## ReMoS₄, freestanding sheet
DFT (PBE) results
work function: 4.46 eV

## α-chromic oxide, -1% isotropic strain within the (0001) plane
DFT (PBEsol) results
magnetic moment: 0.00 μB per atom

## Hf₂Ti₃C₂N₃ (Cm, No. 8)
DFT (PBEsol) results
formation energy: -1.56 eV per atom

## ordered Si₀.₂₅Ge₀.₇₅C (P4̄3m, No. 215), +3% isotropic strain within the (111) plane
GFN1-xTB (tight binding) results
volume: 12.7 Å³ per atom

## corundum vanadium trioxide
DFT (LDA) results
largest spin moment on one atom: 0.790 μB
expt.: ordered moment 1.2 μB (for V)

## LiC (Immm, No. 71), -2.25% biaxial (100) strain at constant perpendicular cell length
GLLB-SC results
hole mass (harmonic mean over directions): 2.308 m_e

## AlInY₆N₈ (P4̄2m, No. 111)
DFT (PBEsol) results
volume: 16.5 Å³ per atom

## Al₂NP (P4̄m2, No. 115), +2.4% biaxial (110) strain at constant perpendicular cell length
DFT (PBE) results
mean distance to the nearest neighbour: 2.109 Å
shortest distance from N to its first shell of neighbours: 2.035 Å
longest distance from N to its first shell of neighbours: 2.035 Å

## ordered Sn₀.₅Si₀.₅O₂ (C222₁, No. 20)
rSCAN results
remark: doubtful: it includes the strain energy of another functional's geometry
formation energy: -2.25 eV per atom

## TaMoS4, sheet, +1.5% biaxial strain in its plane
DFT (r2SCAN) results
density of states within about 0.2 eV of the Fermi level: 0.374 states/eV per atom

## MnS (R-3m)
DFT (LDA) results
largest spin moment on one atom: 4.290 μB
expt.: MnS (α, Fm-3m): ordered moment 5 μB (for Mn, low temperature, neutron diffraction)

## Cd₃SeTe₂ (P3m1, No. 156)
PBE+D3 results
formation energy: -0.56 eV per atom

## ordered Hf₀.₅Zr₀.₅O₂ (Pc, No. 7), -0.5% isotropic strain within the (010) plane
SevenNet-l3i5 (machine-learned potential) results
volume: 11.9 Å³ per atom

## Cr₂SeO₆ (P4₂/mnm, No. 136)
PBE+U results
lattice constant a: 4.539 Å
lattice constant c: 8.877 Å

## ordered Cd₀.₆Hg₀.₄Se (I4̄m2, No. 119), -1.2% isotropic strain within the (110) plane
PET-OMat-S (machine-learned potential) results
energy relative to the unstrained cell: 1.163 meV/atom
mean in-plane stress, positive in tension: -0.503 GPa

## lanthanum titanium trioxide (LaTiO₃) (P3m1, No. 156), at the lattice parameters of LaScO₃
DFT (PBEsol) results
magnetic moment: 0.20 μB per atom
expt.: unstrained LaTiO3 (phase not stated): saturation moment per atom 0.0014 μB (polycrystal, 4.2 K, weak ferromagnet, approximate value)

## ordered AlAs₀.₂₅Sb₀.₇₅ (I4̄2m, No. 121)
DFT (PBEsol) results
transverse speed of sound in a polycrystal: 2.736 km/s
elastic Debye temperature: 300.1 K

## cubic perovskite strontium titanium oxide, +2% isotropic strain within the (111) plane
DFT (PBE) results
energy relative to the unstrained cell: 9.975 meV/atom
mean in-plane stress, positive in tension: 6.620 GPa

## PbCu₂GeS₄ (I4̄, No. 82), -1.2% isotropic strain within the (001) plane
DFT (PBEsol) results
hole mass (harmonic mean over directions): 0.829 m_e
energy relative to the unstrained cell: 1.101 meV/atom
mean in-plane stress, positive in tension: -0.708 GPa

## Eu2Zn11Ga6 (R-3m)
PBE+U results
volume: 18.0 Å³ per atom

## antiperovskite NiFe₃N, under uniaxial strain of +1.5% in the [110] direction, other dimensions fixed
MACE-MPA-0 (machine-learned potential) results
energy relative to the unstrained cell: 2.319 meV/atom
uniaxial stress, positive in tension: 4.610 GPa

## Rb₆ClBr₅ (C2/m, No. 12), +0.5% isotropic strain within the (100) plane
DFT (PBEsol) results
electron effective mass: 0.31 electron masses

## Si₂CGe (P3m1, No. 156), at a pressure of 12 GPa
DFT (LDA) results
density: 4.557 g/cm³
mean distance to the nearest neighbour: 2.048 Å
shortest distance from C to its first shell of neighbours: 1.815 Å
longest distance from C to its first shell of neighbours: 1.865 Å
change in volume: -13.64 %

## Pb2FeNbO6 (Fm-3m), at 5 GPa
DFT (PBE) results
magnetic moment: 0.50 μB per atom